rhombohedral Ba2AuP(11-20) surface (space group R-3m, rhombohedral), film 13.9 angstroms in thickness by r²SCAN+D3(BJ) -> ionisation energy 3.25 eV
monoclinic Cd4Hg3S6Se (space group Cm, monoclinic) by PET-OMat-S (machine-learned potential) -> ΔEf -0.42 eV/atom
orthorhombic CaMg2CdTe3Se (space group Immm, orthorhombic) by PBEsol -> average volume per atom 26.4 Å³/atom
Pd3Te4 (space group R-3m), (10-11) surface, 10.5 Å film by PBEsol -> electron work function 4.86 eV
CaAuAs (space group P63mc), (11-20) surface, 6.6 Å film by r2SCAN -> CBM depth below vacuum 3.22 eV
WMoSe4 (space group R3m), neutral Mo vacancy, 24-atom cell by r²SCAN+rVV10 -> average displacement of first-nearest-neighbor atoms away from the defect site -0.041 Å, largest displacement magnitude among host-lattice atoms 0.050 Å
orthorhombic Ir2Pt(001) surface (space group Cmcm, orthorhombic), film 9.6 angstroms in thickness by r2SCAN -> electron work function 5.67 eV
orthorhombic Au5Ag (space group Amm2, orthorhombic), neutral B interstitial, 36-atom host supercell by PBEsol -> electronic density of states near the Fermi level (within about 0.4 eV) 0.285 states/eV per atom
montebrasite (LiHAlPO5), Pb dopant on an Al site (site 1 of 2), 1 of 4 replaced by HSE06 -> a-axis lattice constant 5.225 Å, cell length b 5.287 Å, lattice constant c 7.254 Å, average distance from the dopant site to its 6 nearest neighbors 2.278 Å, change in average atomic volume 9.777 %
orthorhombic ordered Si0.5Sn0.5(100) surface (space group Pmna, orthorhombic), slab thickness 8.3 Å, H-passivated by HSE06 -> theoretical energy band gap 1.31 eV
tetragonal CeSnS4 (space group P4/mmm, tetragonal) by SevenNet-0 (machine-learned potential) -> average volume per atom 23.0 Å³/atom
rhombohedral ordered Mg0.4Cd0.6S0.6Se0.4(11-20) surface (space group R3m, rhombohedral), film 8.3 angstroms in thickness by HSE06 -> CBM depth below vacuum 3.68 eV
monoclinic Mg13Co (space group C2/m, monoclinic), neutral Mg-site vacancy (site 1 of 5), 28-atom host supercell by LDA -> electronic density of states near the Fermi level (within about 0.4 eV) 0.450 states/eV per atom
monoclinic Au3Ag2In3 (space group C2/m, monoclinic), neutral Au on the In site (next to 3 Ag, 5 Au and 2 In), 24-atom host supercell by HISS -> electronic density of states near the Fermi level (within about 0.4 eV) 0.265 states/eV per atom
Sc2Te (space group I4/mmm) by PBEsol -> electronic density of states near the Fermi level (within about 0.4 eV) 0.915 states/eV per atom
hexagonal ordered In0.5Ga0.5S (space group P6_3mc, hexagonal), two-dimensional crystal, 1 monolayer by PBEsol+D3(BJ) -> theoretical energy band gap 1.91 eV